First-principles data

Sc2TiNbAg4 (Pmm2, no. 25) by GGA-PBEsol -> mass per unit volume 7.748 g cm⁻³, mean NN distance 2.853 angstrom, unit-cell parameter a 2.961 angstrom, b-axis lattice constant 4.734 angstrom, lattice constant c 10.12 angstrom, ⟨d$_{NN}$⟩ (Ti site, 12-fold coordination) 2.929 angstrom